* cubic Re$_2$VAl (space group F$\bar{4}$3m): PBEsol ρ 13.38 g/cc, nearest-neighbor distance averaged over all atoms 2.628 Å, cell length a 6.069 Å, average bond length from Re to its 8 closest atoms 2.628 Å, average bond length from V to its 8 closest atoms 2.628 Å